r2SCAN run on Y3CuO (0 2 3) surface in Cmcm finished: surface energy per unit area = 1.16 J m⁻²
r2SCAN run on zinc metal (1 1 1) surface in Fm-3m finished: surface energy per unit area = 0.49 J m⁻² [experiment: Zn (P63/mmc): mean surface energy 0.83 J/m² (at melting point)]